First-principles data

orthorhombic Pb<sub>2</sub>InVO<sub>6</sub> [Pmm2, No. 25], ε<sub>biax</sub> = +1% in the (001) plane | rev-vdW-DF2 | a: 3.823 Å | length of lattice vector b: 7.688 Å | lattice constant c: 5.021 Å | crystallographic density D<sub>x</sub>: 7.608 g/cm³ | average nearest-neighbor distance: 1.983 Å | minimum first-shell distance around O: 1.655 Å
rhombohedral Co<sub>3</sub>Pd<sub>2</sub>Ni<sub>2</sub> [R3m, No. 160] | DFT (PBE) | a: 2.616 Å | lattice constant c: 43.86 Å | crystallographic density D<sub>x</sub>: 9.719 g/cm³ | average nearest-neighbor distance: 2.529 Å | minimum first-shell distance around Pd: 2.616 Å | longest Pd–X distance (X = first-shell neighbor): 2.666 Å
tetragonal Zr<sub>5</sub>CrSb<sub>2</sub> [I4/mcm, No. 140] | DFT (PBE) | a: 11.13 Å | lattice constant c: 5.552 Å
orthorhombic TaNbAsP [Pmm2, No. 25] | r2SCAN meta-GGA | a: 3.384 Å | length of lattice vector b: 3.394 Å | lattice constant c: 11.60 Å | crystallographic density D<sub>x</sub>: 9.467 g/cm³ | average nearest-neighbor distance: 2.562 Å | minimum first-shell distance around As: 2.598 Å
rhombohedral TiVO<sub>3</sub> [R3c, No. 161], ε<sub>biax</sub> = -1.6% in the (11-20) plane | DFT (PBE) | a: 4.976 Å | lattice constant c: 14.18 Å | crystallographic density D<sub>x</sub>: 4.762 g/cm³ | average nearest-neighbor distance: 1.981 Å | minimum first-shell distance around O: 1.975 Å | longest O–X distance (X = first-shell neighbor): 2.099 Å
triclinic SnPbSi<sub>3</sub>Ge<sub>5</sub> [P1, No. 1] | DFT (PBEsol) | a: 5.804 Å | length of lattice vector b: 7.076 Å | lattice constant c: 7.108 Å | crystallographic density D<sub>x</sub>: 5.283 g/cm³ | average nearest-neighbor distance: 2.460 Å
In2PSb [R-3m], +1% biaxial strain in the (0001) plane | DFT (PBEsol) | a: 3.971 Å | lattice constant c: 20.96 Å | crystallographic density D<sub>x</sub>: 6.655 g/cm³ | average nearest-neighbor distance: 2.813 Å | minimum first-shell distance around P: 2.738 Å | longest P–X distance (X = first-shell neighbor): 2.738 Å
monoclinic Ag<sub>3</sub>Cu<sub>3</sub>Sn<sub>2</sub> [Pm, No. 6], ε<sub>biax</sub> = -1% in the (100) plane | DFT (PBE) | a: 5.281 Å | length of lattice vector b: 4.552 Å | lattice constant c: 5.671 Å | crystallographic density D<sub>x</sub>: 9.158 g/cm³ | average nearest-neighbor distance: 2.770 Å | minimum first-shell distance around Sn: 2.766 Å